Calculated properties

HSE06 hybrid DFT gives MgY4Zn2Al (space group R-3m) an electronic density of states near the Fermi level (within about 0.2 eV) of 0.697 states/eV per atom.
r²SCAN+SOC predicts that a neutral Zr vacancy defect in ZrMoSeTe3 (space group P3m1) (supercell size: 24 atoms, reference: pure elements) (remark: doubtful: it includes the strain energy of another functional's geometry) has an E_form of 4.06 eV.
DFT-LDA gives a (11-20)-oriented surface of Ir3Zn (space group P-6m2) (8.2 Å thick layer) an electronic density of states near the Fermi level (within about 0.2 eV) of 1.090 states/eV per atom.
vdW-DF2 predicts that a (001) film of MoCo2 (about 8 Å thick ({0001} on the underlying hexagonal axes)) has an electronic density of states near the Fermi level (within about 0.2 eV) of 1.314 states/eV per atom, a spin polarization ratio near the Fermi energy of -15.63 % and a largest local spin magnetic moment μ_spin of 0.730 μ_B.
r2SCAN meta-GGA predicts that Mn2CoIrNi5 (space group Cm) (remark: doubtful: two programs disagree under PBEsol) has a k at 589 nm of 4.107.
HSE06 hybrid DFT gives a neutral Pt vacancy defect in Pt2GeSn (space group Pmmn) (32 atoms per supercell) an electronic density of states near the Fermi level (within about 0.4 eV) of 0.317 states/eV per atom.
MS-B86bl predicts that a neutral Rh vacancy defect (14-fold site) in Y2Rh5P2 (space group P4/mmm) (36 atoms per supercell) has an electronic density of states near the Fermi level (within about 0.4 eV) of 0.407 states/eV per atom.
HSE06 hybrid DFT gives a (11-20)-oriented surface of HfTiPd4Al2 (space group P-6m2) (10.6 Å thick layer) a work function φ of 4.42 eV.
MACE-MPA-0 (machine-learned potential) predicts that a neutral Al vacancy defect (site 2 of 2) in Sr3LaTaAl3O12 (space group Amm2) (supercell size: 40 atoms, reference: pure elements) has an E_form of 11.92 eV.
HSE06 hybrid DFT gives Ir2InGa (space group P4/mmm) an electronic density of states near the Fermi level (within about 0.4 eV) of 0.250 states/eV per atom.
PET-OMAD-S (machine-learned potential) gives Ti2CAs (space group R-3m) (remark: doubtful: it relaxed to a cell whose proportions differ from the given one's by over 8%) a ΔHf of -0.91 eV/atom.
HISS gives Cd replacing Al (8-fold site) in NbCo2Al3 (space group P4/mmm) (1 of 12 replaced) an electronic density of states near the Fermi level (within about 0.4 eV) of 0.240 states/eV per atom.
PET-OMat-S (machine-learned potential) gives neutral interstitial Pd in Sc3Pd2Zn3 (space group P-62m) (supercell size: 24 atoms, reference: pure elements) an E_form of -1.54 eV.
HSE06 hybrid DFT gives a (010)-oriented surface of Hg2Zn3S4Se (space group Cm) (5.9 Å thick layer) an EA of 3.86 eV.
PBEsol+SOC gives the (10-10) surface of Sc2Co3Si (space group P63/mmc) (4.3 Å film) a net spin moment of 0.26 μB/atom.
HSE06 hybrid DFT gives I replacing Se (next to 1 Sb and 2 Y) in K2YSbSe4 (space group P2/m) (1 of 16 replaced) (remark: doubtful: it includes the strain energy of another functional's geometry) a substitutional energy of 1.24 eV.
r²SCAN+SOC predicts that Sc5PtAu4 (space group P4/mmm) (remark: doubtful: it includes the strain energy of another functional's geometry) has a ΔHf of -0.98 eV/atom.
HSE06 hybrid DFT gives a (110)-oriented surface of AuNiSb (space group F-43m) (4.2 Å thick layer) a work function φ of 4.70 eV.
r²SCAN+SOC predicts that a neutral F vacancy defect in Hg2NbF6 (space group P-31m) (supercell size: 27 atoms, reference: pure elements) (remark: doubtful: it includes the strain energy of another functional's geometry) has an E_form of 2.73 eV.
r²SCAN+D3(BJ) gives Sb substituting for S (site 2 of 3) in In2S3 (space group P1) (1 in 21) (remark: doubtful: this method may have relaxed the cell to another structure than the given one) a substitutional energy of 2.70 eV.
LAK predicts that Sn substituting for As (next to 1 Al and 3 In) in In2Al3As2Sb3 (space group Cm) (1 in 6) (remark: doubtful: it includes the strain energy of another functional's geometry) has a substitutional energy of 1.85 eV.
r²SCAN+D3(BJ) gives In replacing Sn (site 3 of 3) in NbSn3S7Se (space group P3m1) (1 of 9 replaced) a substitutional energy of 0.56 eV.
r2SCAN meta-GGA predicts that a neutral Co-on-Hf antisite in HfCoGe (space group P-62c) (36-atom cell) has an electronic density of states near the Fermi level (within about 0.4 eV) of 0.439 states/eV per atom, a spin polarization ratio near the Fermi energy of -0.82 %, a net spin magnetic moment per cell of 3.294 μ_B and a largest local spin magnetic moment μ_spin of 1.986 μ_B.
BEEF-vdW gives I substituting for Cl in Sr2CuO2Cl2 (space group I4/mmm) (1 in 10) an electronic density of states near the Fermi level (within about 0.4 eV) of 0.133 states/eV per atom.